Simulation summary

V2SrO5 in #59 by HSE06 -> enthalpy of formation -2.87 eV per atom